Relaxed structures from a DFT study of these cases:
- an N vacancy with added F near the interface of h-BN on monolayer MoS2
- an N vacancy near the interface of h-BN on monolayer MoS2

They can include metastable forms and reference structures, such as a clean host or a free molecule. Learned potentials proposed many of the starting structures, and made any amorphous part.

A periodic cell (B126FMo26N125S52, charge +2), relaxed in r2SCAN+rVV10:
330
Lattice="11.4384 0 0 0 19.8119 0 0 0 16.3476" pbc="T T T"
S 2.295 0.07 1.53
S 10.657 0.831 1.522
S 7.573 1.594 1.517
S 4.493 2.359 1.52
S 1.418 3.122 1.519
S 9.777 3.883 1.516
S 6.694 4.647 1.517
S 3.615 5.411 1.519
S 0.539 6.173 1.519
S 8.899 6.936 1.52
S 5.816 7.7 1.521
S 2.737 8.461 1.523
S 11.099 9.223 1.526
S 8.019 9.985 1.527
S 4.937 10.745 1.529
S 1.857 11.507 1.534
S 10.218 12.269 1.535
S 7.136 13.028 1.534
S 4.054 13.788 1.539
S 0.977 14.551 1.544
S 9.336 15.311 1.538
S 6.252 16.07 1.534
S 3.173 16.832 1.541
S 0.097 17.594 1.541
S 8.454 18.356 1.527
S 5.371 19.119 1.526
Mo 8.892 0.329 3.075
Mo 5.814 1.089 3.076
Mo 2.735 1.853 3.078
Mo 11.095 2.615 3.073
Mo 8.015 3.376 3.071
Mo 4.935 4.139 3.074
Mo 1.857 4.902 3.074
Mo 10.217 5.663 3.073
Mo 7.137 6.425 3.075
Mo 4.056 7.188 3.077
Mo 0.979 7.949 3.078
Mo 9.339 8.711 3.08
Mo 6.258 9.473 3.082
Mo 3.177 10.233 3.084
Mo 0.099 10.995 3.087
Mo 8.458 11.758 3.088
Mo 5.376 12.518 3.09
Mo 2.296 13.279 3.098
Mo 10.656 14.042 3.098
Mo 7.574 14.804 3.09
Mo 4.495 15.566 3.096
Mo 1.416 16.327 3.104
Mo 9.772 17.091 3.093
Mo 6.693 17.853 3.083
Mo 3.615 18.615 3.091
Mo 0.535 19.379 3.088
S 2.297 0.082 4.641
S 10.649 0.845 4.63
S 7.573 1.601 4.627
S 4.496 2.363 4.63
S 1.415 3.126 4.629
S 9.775 3.884 4.626
S 6.695 4.645 4.628
S 3.615 5.409 4.63
S 0.538 6.169 4.63
S 8.898 6.93 4.631
S 5.816 7.693 4.633
S 2.737 8.453 4.635
S 11.098 9.214 4.638
S 8.019 9.977 4.638
S 4.938 10.737 4.64
S 1.858 11.494 4.644
S 10.216 12.259 4.646
S 7.137 13.024 4.643
S 4.06 13.783 4.65
S 9.33 15.313 4.648
S 6.258 16.077 4.642
S 8.449 18.37 4.634
S 5.378 19.129 4.637
S 0.976 14.546 4.662
S 3.18 16.84 4.658
S 0.092 17.605 4.656
N 8.507 0.305 7.882
N 6.054 0.764 7.918
B 11.235 1.284 7.919
N 1.165 1.708 7.94
B 8.783 1.731 7.919
N 10.147 2.199 7.926
B 1.444 3.138 7.938
N 0.354 4.074 7.949
N 1.182 8.319 7.936
B 1.459 9.73 7.921
N 2.822 10.202 7.911
N 0.37 10.681 7.936
B 5.55 11.14 7.944
B 3.101 11.608 7.918
N 6.911 11.621 7.95
N 4.46 12.085 7.93
B 7.183 13.029 7.932
N 6.093 13.973 7.928
B 6.356 15.38 7.914
N 7.721 15.864 7.916
B 7.941 17.279 7.895
N 9.317 17.767 7.903
N 6.872 18.223 7.895
B 9.579 19.193 7.887
B 7.14 19.643 7.891
N 10.949 19.66 7.917
B 4.695 0.288 7.955
B 2.256 0.775 7.985
N 3.609 1.23 7.973
B 6.334 2.188 7.953
B 3.89 2.658 7.965
N 7.697 2.66 7.964
N 5.25 3.126 7.985
N 2.804 3.598 7.956
B 10.427 3.62 7.959
B 7.977 4.08 8.014
B 5.53 4.546 8.021
N 9.339 4.551 8.012
B 3.083 5.019 7.973
B 0.631 5.494 7.962
N 4.444 5.487 8.017
N 1.994 5.96 7.958
B 9.618 5.967 8.025
N 10.981 6.434 7.991
B 4.722 6.903 8.019
B 2.271 7.375 7.953
N 3.634 7.845 7.975
B 11.258 7.849 7.972
B 8.808 8.32 8.03
B 6.361 8.788 8.022
N 10.17 8.794 7.991
B 3.912 9.256 7.951
N 7.722 9.265 8.024
N 5.273 9.731 7.975
B 10.446 10.204 7.961
B 8 10.675 7.975
N 9.363 11.158 7.963
B 0.647 12.086 7.973
N 2.009 12.558 7.956
B 9.639 12.566 7.968
N 11.005 13.052 8.025
B 4.736 13.489 7.957
N 8.55 13.514 7.959
B 8.805 14.915 7.969
N 5.265 16.328 7.954
B 10.293 16.791 7.985
F 0.249 17.369 8.017
B 5.516 17.743 7.953
N 4.415 18.675 8.011
B 0.618 18.838 7.991
N 6.891 5.017 8.056
B 7.169 6.434 8.066
N 8.531 6.907 8.063
N 6.083 7.375 8.058
B 2.296 13.944 8.108
N 3.647 14.435 8.071
N 10.198 15.409 8.073
B 3.931 15.84 8.107
N 1.97 19.132 8.078
B 11.295 14.442 8.188
B 3.08 18.185 8.185
N 1.216 14.884 8.426
N 2.849 16.775 8.424
B 1.767 16.057 9.029
N 1.495 16.296 10.61
B 0.361 17.28 10.957
B 1.195 14.845 11.064
B 2.889 16.801 11.062
N 10.472 16.785 11.071
N 0.659 18.663 11.07
B 8.553 0.281 11.235
N 2.29 0.74 11.221
N 11.279 1.213 11.217
B 1.201 1.693 11.233
N 8.827 1.688 11.239
B 10.187 2.165 11.242
N 1.472 3.1 11.247
N 10.46 3.573 11.247
N 2.291 13.959 11.224
B 3.662 14.42 11.244
N 11.283 14.43 11.19
N 8.834 14.901 11.232
B 10.185 15.365 11.168
N 3.925 15.844 11.22
N 8.017 17.258 11.233
B 9.369 17.736 11.184
N 3.108 18.196 11.185
N 9.647 19.142 11.184
B 2.024 19.151 11.163
B 11.001 19.622 11.178
N 4.743 0.273 11.271
B 6.106 0.751 11.269
B 3.655 1.221 11.26
N 6.375 2.16 11.259
N 3.923 2.629 11.261
B 7.736 2.637 11.255
B 5.286 3.107 11.265
B 2.834 3.577 11.258
B 0.382 4.049 11.253
N 8.008 4.047 11.253
N 5.557 4.518 11.26
B 9.37 4.521 11.255
N 3.106 4.989 11.258
B 6.918 4.992 11.26
N 0.655 5.461 11.255
B 4.467 5.463 11.262
B 2.016 5.934 11.26
N 9.642 5.933 11.256
N 7.191 6.406 11.259
B 11.004 6.405 11.26
N 4.739 6.877 11.261
B 8.552 6.877 11.262
N 2.289 7.349 11.263
B 6.101 7.349 11.264
B 3.651 7.82 11.267
N 11.277 7.821 11.264
B 1.2 8.29 11.269
N 8.825 8.293 11.264
N 6.374 8.766 11.266
B 10.187 8.761 11.271
N 3.924 9.237 11.271
B 7.736 9.235 11.27
N 1.473 9.708 11.277
B 5.286 9.706 11.274
B 2.835 10.175 11.283
N 10.461 10.18 11.278
B 0.383 10.644 11.285
N 8.01 10.654 11.274
N 5.559 11.126 11.277
B 9.371 11.119 11.284
N 3.108 11.597 11.29
B 6.921 11.593 11.28
N 0.657 12.068 11.283
B 4.471 12.063 11.286
B 2.018 12.527 11.285
N 9.646 12.541 11.282
N 7.196 13.014 11.277
B 11.005 12.999 11.274
N 4.743 13.486 11.278
B 8.556 13.479 11.273
B 6.109 13.953 11.283
N 6.38 15.373 11.277
B 7.741 15.843 11.254
B 5.299 16.317 11.277
N 5.563 17.729 11.27
B 6.927 18.205 11.262
B 4.482 18.677 11.266
N 7.195 19.615 11.251
N 1.196 14.899 14.41
B 1.468 16.313 14.4
N 2.829 16.786 14.398
B 10.455 16.785 14.443
N 0.379 17.257 14.38
B 3.102 18.202 14.447
B 0.651 18.674 14.434
N 2.012 19.144 14.438
B 4.736 0.277 14.535
N 8.55 0.276 14.546
B 2.285 0.749 14.504
N 3.647 1.219 14.529
B 11.273 1.221 14.515
N 1.196 1.691 14.522
B 8.822 1.694 14.537
B 6.372 2.166 14.538
N 10.184 2.163 14.527
B 3.921 2.637 14.54
N 7.733 2.636 14.52
B 1.469 3.108 14.546
N 5.283 3.107 14.522
N 2.832 3.578 14.546
B 10.456 3.581 14.522
N 0.38 4.051 14.54
B 8.006 4.053 14.486
B 5.556 4.524 14.493
N 9.367 4.523 14.484
B 3.105 4.995 14.539
N 6.917 4.994 14.456
B 0.652 5.467 14.544
N 4.466 5.465 14.501
B 9.639 5.939 14.485
B 7.189 6.409 14.454
N 11 6.41 14.521
B 4.739 6.88 14.503
N 8.55 6.881 14.455
N 6.099 7.352 14.466
N 3.649 7.823 14.546
B 11.273 7.824 14.549
B 8.822 8.295 14.497
B 6.372 8.766 14.503
N 10.183 8.768 14.535
N 7.733 9.239 14.504
N 5.283 9.71 14.541
B 8.005 10.652 14.548
B 0.652 12.069 14.545
N 2.014 12.543 14.524
B 9.639 12.54 14.549
N 11.002 13.014 14.514
B 4.736 13.483 14.533
N 8.55 13.485 14.549
B 2.286 13.955 14.471
N 6.098 13.957 14.547
N 3.647 14.429 14.468
B 11.273 14.426 14.463
B 8.822 14.898 14.521
B 6.37 15.37 14.536
N 10.184 15.371 14.454
B 3.919 15.842 14.459
N 7.733 15.843 14.531
N 5.28 16.314 14.497
B 8.004 17.257 14.53
B 5.552 17.73 14.521
N 9.367 17.728 14.486
N 6.915 18.2 14.548
N 4.462 18.672 14.496
B 9.639 19.145 14.508
N 11.001 19.615 14.474
N 6.098 0.748 14.557
N 2.014 5.937 14.554
B 2.287 7.352 14.565
N 1.197 8.296 14.581
B 3.921 9.238 14.562
B 1.469 9.71 14.589
N 2.832 10.183 14.587
B 10.456 10.181 14.563
N 0.38 10.655 14.58
B 5.554 11.124 14.562
N 9.367 11.126 14.559
B 3.103 11.597 14.563
N 6.916 11.597 14.563
N 4.465 12.07 14.557
B 7.188 13.011 14.565
B 7.188 19.617 14.559

A periodic cell (B126FMo26N125S52, charge +2), relaxed in r2SCAN+rVV10:
330
Lattice="11.4384 0 0 0 19.8119 0 0 0 16.3476" pbc="T T T"
S 2.348 0.069 1.529
S 10.71 0.831 1.521
S 7.626 1.593 1.516
S 4.546 2.358 1.518
S 1.471 3.121 1.518
S 9.83 3.883 1.514
S 6.748 4.646 1.515
S 3.668 5.411 1.517
S 0.592 6.173 1.518
S 8.953 6.936 1.518
S 5.87 7.699 1.52
S 2.79 8.46 1.522
S 11.152 9.222 1.524
S 8.073 9.985 1.526
S 4.99 10.745 1.528
S 1.911 11.506 1.533
S 10.271 12.268 1.534
S 7.189 13.027 1.533
S 4.107 13.787 1.538
S 1.03 14.55 1.544
S 9.388 15.311 1.537
S 6.304 16.07 1.533
S 3.225 16.832 1.541
S 0.15 17.593 1.54
S 8.507 18.355 1.526
S 5.424 19.118 1.526
Mo 8.945 0.328 3.074
Mo 5.867 1.089 3.074
Mo 2.788 1.852 3.077
Mo 11.148 2.615 3.072
Mo 8.068 3.375 3.069
Mo 4.988 4.138 3.072
Mo 1.91 4.901 3.073
Mo 10.271 5.662 3.072
Mo 7.191 6.425 3.073
Mo 4.11 7.187 3.076
Mo 1.032 7.949 3.077
Mo 9.392 8.71 3.079
Mo 6.311 9.473 3.08
Mo 3.23 10.233 3.083
Mo 0.152 10.994 3.087
Mo 8.511 11.757 3.087
Mo 5.429 12.518 3.089
Mo 2.349 13.278 3.097
Mo 10.709 14.041 3.097
Mo 7.627 14.804 3.089
Mo 4.547 15.565 3.095
Mo 1.469 16.326 3.103
Mo 9.824 17.091 3.091
Mo 6.745 17.853 3.082
Mo 3.668 18.614 3.09
Mo 0.588 19.378 3.088
S 2.35 0.081 4.64
S 10.702 0.844 4.629
S 7.627 1.6 4.626
S 4.549 2.362 4.629
S 1.468 3.126 4.628
S 9.828 3.884 4.625
S 6.749 4.644 4.627
S 3.668 5.408 4.629
S 0.591 6.168 4.629
S 8.952 6.929 4.63
S 5.87 7.692 4.632
S 2.79 8.452 4.634
S 11.152 9.213 4.637
S 8.072 9.976 4.637
S 4.991 10.736 4.639
S 1.911 11.493 4.644
S 10.269 12.258 4.646
S 7.19 13.023 4.642
S 4.113 13.783 4.649
S 9.383 15.312 4.647
S 6.31 16.077 4.641
S 8.501 18.369 4.633
S 5.43 19.128 4.636
S 1.029 14.545 4.661
S 3.232 16.839 4.657
S 0.145 17.604 4.655
N 8.492 0.304 7.883
N 6.039 0.763 7.917
B 11.22 1.283 7.918
N 1.15 1.707 7.938
B 8.768 1.73 7.918
N 10.132 2.197 7.924
B 1.429 3.137 7.937
N 0.339 4.073 7.944
N 1.167 8.318 7.934
B 1.444 9.729 7.92
N 2.807 10.201 7.914
N 0.355 10.68 7.933
B 5.535 11.139 7.944
B 3.086 11.607 7.919
N 6.896 11.62 7.948
N 4.445 12.084 7.929
B 7.168 13.027 7.931
N 6.078 13.972 7.925
B 6.341 15.379 7.911
N 7.706 15.863 7.917
N 5.25 16.327 7.948
B 7.927 17.277 7.896
B 5.501 17.742 7.948
N 9.302 17.766 7.908
N 6.857 18.222 7.893
B 9.564 19.192 7.89
B 7.125 19.642 7.891
N 10.934 19.658 7.918
B 4.68 0.287 7.952
B 2.241 0.774 7.983
N 3.594 1.229 7.972
B 6.319 2.187 7.954
B 3.875 2.657 7.967
N 7.682 2.659 7.964
N 5.235 3.125 7.989
N 2.789 3.597 7.959
B 10.412 3.619 7.954
B 7.962 4.079 8.012
B 5.515 4.545 8.025
N 9.324 4.55 8.006
B 3.068 5.018 7.977
B 0.616 5.493 7.957
N 4.429 5.486 8.023
N 1.979 5.959 7.959
B 9.602 5.966 8.018
N 10.966 6.433 7.982
B 4.707 6.902 8.025
B 2.257 7.374 7.955
N 3.619 7.844 7.981
B 11.243 7.847 7.964
B 8.793 8.319 8.023
B 6.346 8.787 8.023
N 10.155 8.793 7.982
B 3.897 9.255 7.955
N 7.707 9.264 8.02
N 5.258 9.73 7.978
B 10.432 10.204 7.956
B 7.985 10.675 7.972
N 9.348 11.157 7.959
B 0.632 12.085 7.972
N 1.994 12.557 7.957
B 9.624 12.565 7.968
N 10.99 13.051 8.026
B 4.721 13.488 7.954
N 8.535 13.513 7.96
B 8.791 14.914 7.972
B 10.278 16.789 7.991
F 0.234 17.368 8.021
N 4.4 18.674 8.005
B 0.603 18.837 7.992
N 6.876 5.016 8.057
B 7.154 6.433 8.065
N 8.516 6.906 8.056
N 6.068 7.374 8.06
B 2.281 13.943 8.107
N 3.632 14.434 8.068
N 10.183 15.408 8.079
B 3.916 15.839 8.102
N 1.956 19.131 8.076
B 11.28 14.441 8.19
B 3.065 18.184 8.181
N 1.201 14.883 8.426
N 2.834 16.774 8.422
B 1.752 16.056 9.028
N 1.479 16.297 10.609
B 0.344 17.28 10.956
B 1.178 14.845 11.063
B 2.872 16.802 11.061
N 10.455 16.786 11.07
N 0.643 18.663 11.069
B 8.536 0.282 11.233
N 2.273 0.741 11.22
N 11.262 1.213 11.216
B 1.184 1.694 11.232
N 8.81 1.689 11.238
B 10.17 2.165 11.24
N 1.455 3.101 11.245
N 10.443 3.574 11.246
N 2.274 13.96 11.224
B 3.645 14.42 11.244
N 11.266 14.43 11.188
N 8.817 14.902 11.231
B 10.168 15.365 11.167
N 3.908 15.845 11.219
N 8 17.258 11.232
B 9.353 17.736 11.183
N 3.091 18.197 11.184
N 9.63 19.143 11.183
B 2.007 19.152 11.162
B 10.984 19.623 11.177
N 4.726 0.273 11.27
B 6.089 0.752 11.268
B 3.638 1.222 11.259
N 6.358 2.16 11.258
N 3.906 2.63 11.259
B 7.719 2.637 11.254
B 5.269 3.107 11.264
B 2.817 3.578 11.257
B 0.365 4.049 11.252
N 7.992 4.047 11.252
N 5.54 4.519 11.258
B 9.353 4.521 11.254
N 3.089 4.989 11.257
B 6.901 4.993 11.259
N 0.638 5.461 11.254
B 4.45 5.464 11.261
B 1.999 5.934 11.259
N 9.625 5.934 11.255
N 7.174 6.407 11.258
B 10.987 6.406 11.259
N 4.723 6.878 11.26
B 8.535 6.878 11.261
N 2.272 7.349 11.261
B 6.084 7.35 11.263
B 3.634 7.82 11.265
N 11.26 7.821 11.263
B 1.183 8.29 11.268
N 8.809 8.294 11.264
N 6.357 8.767 11.265
B 10.17 8.762 11.27
N 3.907 9.238 11.27
B 7.719 9.235 11.269
N 1.456 9.709 11.276
B 5.269 9.707 11.273
B 2.818 10.176 11.282
N 10.444 10.181 11.277
B 0.366 10.645 11.284
N 7.993 10.654 11.274
N 5.542 11.127 11.276
B 9.354 11.119 11.283
N 3.091 11.598 11.289
B 6.904 11.594 11.279
N 0.641 12.069 11.282
B 4.454 12.064 11.286
B 2.002 12.528 11.284
N 9.63 12.542 11.281
N 7.179 13.015 11.277
B 10.988 12.999 11.273
N 4.726 13.487 11.278
B 8.54 13.48 11.271
B 6.092 13.954 11.282
N 6.364 15.373 11.277
B 7.724 15.844 11.254
B 5.282 16.317 11.276
N 5.546 17.73 11.269
B 6.91 18.206 11.262
B 4.465 18.678 11.266
N 7.178 19.616 11.25
N 1.178 14.901 14.407
N 10.165 15.372 14.446
B 1.45 16.315 14.399
N 2.811 16.787 14.403
B 10.436 16.787 14.436
N 0.36 17.259 14.375
B 0.632 18.675 14.431
N 1.994 19.145 14.44
B 4.717 0.279 14.538
N 8.531 0.277 14.542
B 2.267 0.751 14.505
N 3.628 1.22 14.53
B 11.254 1.222 14.514
N 1.177 1.692 14.522
B 8.803 1.695 14.535
B 6.353 2.167 14.535
N 10.165 2.165 14.527
B 3.902 2.638 14.536
N 7.715 2.638 14.518
B 1.45 3.11 14.545
N 5.264 3.109 14.516
N 2.813 3.58 14.541
B 10.437 3.582 14.524
N 0.361 4.052 14.542
B 7.987 4.054 14.485
B 5.537 4.525 14.486
N 9.348 4.524 14.488
B 3.086 4.996 14.533
N 6.898 4.996 14.452
B 0.633 5.468 14.546
N 4.447 5.467 14.492
B 9.62 5.94 14.491
B 7.17 6.411 14.452
N 10.982 6.411 14.528
B 4.72 6.882 14.495
N 8.531 6.883 14.46
N 6.081 7.353 14.461
N 3.63 7.825 14.538
B 8.803 8.296 14.502
B 6.353 8.767 14.501
N 10.164 8.769 14.543
N 7.714 9.24 14.507
N 5.263 9.711 14.537
B 7.986 10.653 14.55
B 0.633 12.07 14.543
N 1.995 12.544 14.522
B 9.621 12.541 14.546
N 10.983 13.016 14.509
B 4.718 13.485 14.536
N 8.531 13.486 14.545
B 2.267 13.956 14.471
N 3.628 14.43 14.472
B 11.254 14.428 14.457
B 8.803 14.9 14.515
B 6.351 15.372 14.538
B 3.9 15.844 14.465
N 7.714 15.844 14.528
N 5.261 16.316 14.504
B 7.986 17.259 14.527
B 5.534 17.731 14.527
N 9.348 17.73 14.479
B 3.083 18.203 14.452
N 6.896 18.202 14.55
N 4.444 18.674 14.503
B 9.62 19.146 14.502
N 10.982 19.617 14.47
N 6.079 0.75 14.558
N 1.996 5.939 14.551
B 2.268 7.354 14.561
B 11.254 7.825 14.554
N 1.178 8.297 14.583
B 3.902 9.239 14.557
B 1.451 9.711 14.589
N 2.813 10.184 14.583
B 10.437 10.183 14.567
N 0.361 10.657 14.581
B 5.535 11.125 14.561
N 9.348 11.128 14.56
B 3.084 11.598 14.561
N 6.897 11.599 14.564
N 4.446 12.072 14.557
B 7.169 13.013 14.565
N 6.079 13.958 14.55
B 7.169 19.619 14.558

A periodic cell (B126FMo26N125S52, charge +2), relaxed in r2SCAN+rVV10:
330
Lattice="11.4384 0 0 0 19.8119 0 0 0 16.3476" pbc="T T T"
S 10.811 0.613 1.52
S 7.731 1.375 1.511
S 4.65 2.138 1.508
S 1.571 2.902 1.509
S 9.932 3.661 1.506
S 6.852 4.423 1.503
S 3.77 5.188 1.502
S 0.693 5.951 1.501
S 9.055 6.712 1.5
S 5.973 7.476 1.499
S 2.891 8.239 1.499
S 11.253 9.001 1.5
S 8.175 9.764 1.5
S 5.093 10.526 1.501
S 2.012 11.287 1.504
S 10.372 12.05 1.506
S 7.292 12.812 1.507
S 4.21 13.571 1.509
S 1.131 14.335 1.518
S 9.489 15.099 1.52
S 6.408 15.857 1.515
S 3.326 16.617 1.521
S 0.249 17.381 1.533
S 8.61 18.14 1.522
S 5.528 18.903 1.515
S 2.447 19.665 1.521
Mo 9.047 0.11 3.074
Mo 5.97 0.872 3.067
Mo 2.892 1.636 3.069
Mo 11.25 2.397 3.068
Mo 8.17 3.157 3.062
Mo 5.091 3.92 3.06
Mo 2.012 4.684 3.059
Mo 10.372 5.444 3.058
Mo 7.293 6.205 3.056
Mo 4.212 6.969 3.055
Mo 1.133 7.731 3.056
Mo 9.494 8.492 3.056
Mo 6.414 9.254 3.056
Mo 3.332 10.015 3.057
Mo 0.253 10.776 3.059
Mo 8.613 11.538 3.06
Mo 5.532 12.299 3.061
Mo 2.452 13.059 3.067
Mo 10.809 13.821 3.071
Mo 7.728 14.585 3.07
Mo 4.65 15.345 3.071
Mo 1.571 16.107 3.085
Mo 9.926 16.872 3.086
Mo 6.847 17.634 3.073
Mo 3.771 18.397 3.075
Mo 0.691 19.16 3.086
S 10.806 0.628 4.63
S 7.727 1.385 4.622
S 4.653 2.147 4.619
S 1.573 2.912 4.619
S 9.93 3.671 4.617
S 6.851 4.43 4.614
S 3.771 5.193 4.613
S 0.692 5.955 4.613
S 9.053 6.714 4.612
S 5.972 7.476 4.611
S 2.891 8.238 4.612
S 11.253 8.997 4.612
S 8.174 9.759 4.612
S 5.093 10.52 4.613
S 2.012 11.277 4.616
S 10.37 12.038 4.618
S 7.29 12.802 4.617
S 4.213 13.561 4.62
S 1.132 14.319 4.628
S 9.484 15.085 4.629
S 6.408 15.852 4.624
S 3.338 16.615 4.631
S 8.601 18.147 4.631
S 5.531 18.909 4.626
S 2.457 19.675 4.631
S 0.25 17.38 4.652
B 4.683 0.363 7.932
N 8.489 0.353 7.941
N 6.04 0.825 7.913
N 3.595 1.304 7.938
B 8.759 1.784 7.939
B 6.314 2.25 7.935
N 10.122 2.25 7.94
B 3.87 2.73 7.941
N 7.676 2.715 7.943
B 1.416 3.206 7.931
N 2.777 3.66 7.941
B 10.399 3.676 7.939
N 0.324 4.133 7.927
B 0.598 5.552 7.939
B 11.219 7.901 7.946
N 1.143 8.37 7.934
B 1.417 9.778 7.925
N 2.778 10.251 7.939
B 10.4 10.25 7.934
N 0.325 10.726 7.91
N 9.31 11.197 7.939
B 3.055 11.653 7.932
B 0.599 12.126 7.927
N 4.41 12.137 7.936
N 1.96 12.604 7.932
B 9.576 12.598 7.937
B 7.123 13.069 7.927
N 10.944 13.082 7.947
B 4.686 13.539 7.929
N 8.489 13.549 7.935
N 6.041 14.024 7.917
B 6.309 15.43 7.923
N 7.672 15.913 7.941
N 5.226 16.386 7.938
B 5.492 17.801 7.936
N 6.849 18.277 7.927
B 7.12 19.698 7.924
B 2.245 0.869 7.966
B 11.212 1.346 7.962
N 1.14 1.776 7.95
N 5.229 3.188 7.955
B 7.949 4.138 7.978
B 5.502 4.607 7.998
N 9.31 4.605 7.967
B 3.052 5.08 7.966
N 6.862 5.073 8.02
N 4.412 5.543 8.011
N 1.96 6.015 7.953
B 9.584 6.022 7.981
B 7.135 6.489 8.041
N 10.946 6.488 7.952
B 4.685 6.958 8.029
N 8.495 6.959 8.024
B 2.234 7.429 7.962
N 3.595 7.897 8.001
B 8.767 8.371 8.002
B 6.317 8.838 8.033
N 10.128 8.843 7.957
B 3.868 9.306 7.984
N 7.677 9.313 8.015
N 5.227 9.781 8.005
B 7.947 10.72 7.969
B 5.499 11.187 7.963
N 6.858 11.665 7.953
B 2.252 13.989 7.967
N 3.593 14.496 7.955
B 11.209 14.465 7.999
B 8.731 14.944 7.956
N 1.134 14.955 8.022
N 10.125 15.427 8.013
B 3.892 15.893 7.97
B 10.203 16.79 8.044
N 2.784 16.867 8.029
B 7.907 17.325 7.953
N 9.297 17.814 8.005
B 3.069 18.286 8.007
N 4.403 18.749 7.952
N 1.97 19.226 8.022
B 9.555 19.241 7.991
N 10.926 19.704 8.013
N 6.045 7.428 8.058
B 1.566 16.247 8.061
F 0.316 17.326 8.105
B 0.632 18.965 8.052
N 4.684 0.35 11.229
B 8.494 0.355 11.232
N 2.233 0.821 11.216
B 6.046 0.826 11.24
B 3.596 1.297 11.236
N 11.219 1.293 11.216
B 1.143 1.769 11.231
N 8.768 1.765 11.231
N 6.317 2.237 11.239
B 10.129 2.241 11.236
N 3.866 2.708 11.237
B 7.678 2.712 11.243
N 1.414 3.179 11.233
B 5.228 3.183 11.245
B 2.776 3.654 11.242
N 10.402 3.651 11.237
B 0.325 4.125 11.242
N 7.95 4.123 11.241
N 5.499 4.595 11.242
B 9.312 4.597 11.245
N 3.048 5.066 11.241
B 6.861 5.068 11.246
N 0.597 5.537 11.24
B 4.41 5.539 11.246
B 1.958 6.01 11.244
N 9.584 6.009 11.242
N 7.133 6.481 11.243
B 10.945 6.482 11.245
N 4.681 6.953 11.243
B 8.494 6.953 11.246
N 2.23 7.424 11.242
B 6.043 7.425 11.246
B 3.592 7.896 11.245
N 11.218 7.896 11.241
B 1.141 8.366 11.244
N 8.767 8.368 11.242
N 6.316 8.84 11.242
B 10.128 8.838 11.244
N 3.865 9.312 11.241
B 7.677 9.31 11.245
N 1.414 9.783 11.239
B 5.227 9.781 11.245
B 2.776 10.252 11.243
N 10.402 10.255 11.238
B 0.325 10.723 11.241
N 7.95 10.727 11.239
N 5.5 11.199 11.238
B 9.312 11.195 11.241
N 3.049 11.67 11.234
B 6.861 11.667 11.241
N 0.598 12.142 11.229
B 4.411 12.139 11.239
B 1.96 12.609 11.234
N 9.585 12.614 11.228
N 7.134 13.086 11.232
B 10.946 13.08 11.23
N 4.683 13.558 11.229
B 8.495 13.553 11.233
N 2.232 14.029 11.214
B 6.046 14.027 11.236
B 3.596 14.498 11.228
N 11.22 14.501 11.201
B 1.144 14.967 11.211
N 8.769 14.973 11.213
N 6.318 15.445 11.225
B 10.129 15.44 11.21
N 3.867 15.917 11.213
B 7.679 15.915 11.227
N 1.416 16.388 11.166
B 5.231 16.388 11.231
B 2.782 16.86 11.211
N 10.403 16.86 11.165
B 0.327 17.332 11.195
N 7.952 17.332 11.213
N 5.501 17.804 11.224
B 9.31 17.806 11.211
N 3.05 18.275 11.202
B 6.862 18.278 11.232
N 0.599 18.747 11.166
B 4.415 18.75 11.231
B 1.964 19.223 11.212
N 9.586 19.219 11.202
N 7.135 19.691 11.228
B 10.945 19.695 11.212
B 7.134 6.481 14.444
N 6.045 7.423 14.424
B 6.317 8.838 14.45
N 1.142 14.972 14.443
N 10.13 15.443 14.45
B 1.414 16.386 14.425
N 2.775 16.858 14.437
B 10.402 16.857 14.436
N 0.325 17.329 14.398
B 0.597 18.744 14.432
N 1.958 19.216 14.446
B 4.682 0.348 14.538
N 8.496 0.346 14.527
B 2.231 0.82 14.498
N 3.592 1.291 14.528
B 11.219 1.291 14.501
N 1.142 1.762 14.508
B 8.768 1.764 14.534
B 6.317 2.236 14.545
N 10.13 2.234 14.526
B 3.866 2.708 14.532
N 7.679 2.707 14.536
B 1.415 3.179 14.533
N 5.228 3.179 14.525
N 2.777 3.65 14.529
B 10.402 3.651 14.532
N 0.325 4.122 14.54
B 7.951 4.124 14.505
B 5.501 4.595 14.486
N 9.312 4.594 14.51
B 3.05 5.066 14.51
N 6.862 5.066 14.464
B 0.598 5.538 14.536
N 4.412 5.537 14.47
N 1.96 6.008 14.523
B 9.584 6.01 14.499
N 10.946 6.481 14.525
B 4.684 6.952 14.454
N 8.495 6.952 14.458
B 2.233 7.423 14.517
N 3.595 7.894 14.479
B 11.219 7.895 14.534
N 1.143 8.367 14.544
B 8.767 8.367 14.48
N 10.129 8.839 14.522
B 3.867 9.309 14.496
N 7.678 9.31 14.465
N 5.228 9.781 14.473
N 2.777 10.253 14.536
B 10.401 10.253 14.543
B 7.95 10.724 14.506
B 5.5 11.195 14.509
N 9.312 11.197 14.532
B 3.049 11.668 14.535
N 6.861 11.668 14.516
B 0.598 12.14 14.54
N 4.41 12.14 14.528
N 1.96 12.613 14.529
B 9.585 12.611 14.528
B 7.134 13.082 14.532
N 10.947 13.085 14.514
B 4.682 13.555 14.527
N 8.496 13.556 14.522
B 2.231 14.027 14.492
N 6.044 14.027 14.534
N 3.593 14.5 14.497
B 11.219 14.499 14.47
B 8.768 14.97 14.498
B 6.316 15.442 14.527
B 3.865 15.914 14.486
N 7.679 15.914 14.509
N 5.226 16.386 14.512
B 7.951 17.329 14.505
B 5.499 17.801 14.524
N 9.313 17.8 14.46
B 3.048 18.273 14.466
N 6.861 18.272 14.533
N 4.409 18.744 14.51
B 9.585 19.216 14.483
B 7.134 19.688 14.546
N 10.946 19.687 14.455
N 6.044 0.819 14.56
B 1.415 9.781 14.552
N 0.325 10.726 14.562
